DFT results

Q: What does ωB97M(2) with measured sublimation enthalpies and rev-vdW-DF2's formation energy of the solid give for the reaction Co(acac)2(g) + Si2H6(g) → CoSi2(s) + 2 CH3CCH(g) + 2 HCHO(g) + 2 CO(g) + 4 H2(g) (acac: acetylacetonate) (remark: the same calculation in ωB97M-V missed its lab check)?
A: The ΔH_298K for the reaction is 5.37 eV.

Q: What does RPBE//rev-vdW-DF2 give for H atom transfer from adsorbed CHCHNH to the Al-terminated NiAl(100) surface, leaving CHCHN*?
A: The activation barrier relative to the adsorbed reactant is 1.40 eV.

Q: What does r2SCAN give for the Ge_Si–C_Ni pair with C off-center in orthorhombic NiSi (space group Pnma) (MnP type structure, 96-site supercell, 2.01 Å apart, on lattice sites 2.26 Å apart, sharing 1 host neighbour, C beside 3 Si and 1 Ni)?
A: The change in relaxation volume upon pair formation is -0.2 Å3, the maximum host-atom displacement is 0.20 Å, the net Bader charge of germanium is 0.54 e, the minimum Ge-Ni distance is 2.33 Å, the offset Δr(Ge) from the lattice site is 0.56 Å and the net Bader charge of carbon is -2.26 e.

Task: estimate the HSE06 result for the magnesium–iron complex (Mg_{Ga}–Fe_{Ga}) in β-Ga2O3 (charge 0, spin 2, on the Ga site with 6 O at a mean 2.00 Å and the Ga site with 6 O at a mean 2.00 Å, about C1 symmetry, nucleus: Fe with 6 O at 1.79 to 2.10 Å, part of the defect and with the most spin) (remark: transition-metal guests' couplings missed their lab check; the orbital term is left out, and may be large).
Answer: A_iso(⁵⁷Fe) -17.1 MHz and axial component T of the ⁵⁷Fe hyperfine tensor (A∥ = a_iso + 2T) 3.22 MHz

Q: What does r2SCAN+rVV10 give for the reaction O-H* + O-SnI3* → (O)2SnI2* + HI (later ligand exchange; following O-H* + SnI4 → O-SnI3* + HI; the grafted Sn is bonded to one O of the surface) on OH-terminated amorphous SiO2 (4.1 OH nm⁻²) (1.45 nm² cell) (remark: one patch of a glass that a learned potential made)?
A: The final length of the Sn-O bond formed in the reaction is 1.99 Å.

Q: What does optB88-vdW//rev-vdW-DF2 give for the reaction Sc(acac)2* → Sc(CH3C(O)CHC(CH2)O)(acac)* + H* on Sc/Si-terminated ScSi(010) (axes c < a < b) (acac: acetylacetonate) (remark: this method puts whole depositions too far uphill)?
A: The energy change of the surface reaction, each species adsorbed on its own is -0.43 eV.

Q: What does r2SCAN give for Ir migration by the interstitial mechanism in Pd2Si (space group P-62m) (remark: not checked against measurements; the whole cell distorts, so it may depend on the cell's size)?
A: The migration barrier within the (001) plane is 2.38 eV, the migration barrier in all three dimensions is 3.06 eV, the formation energy of the highest transition state for Ir migration, referenced to bulk Ir is 2.83 eV and the interstitial migration energy E_m along a path that never takes a substitutional site is 2.96 eV.

Q: What does B3LYP-D4/C-PCM give for the third intermediate in the aqueous cleavage of the Si-O bond of SiF3-OSiH3 (a cluster model of SiO2) by water (helped by acetic acid) (3 further explicit waters, etchant at 1 mol/L, associative path; at this point: adduct)?
A: The distance between the central Si and the leaving O is 1.906 Å.